P at the Σ11 symmetric tilt grain boundary of bcc Mo with boundary plane (332) and tilt axis [1-10], most favorable interstitial site, 1 solute per 0.93 nm² of boundary
functional: r²SCAN
remark: this method missed its lab check
segregation energy from substitutional solution in bulk molybdenum (negative when the solute is bound): -1.43 eV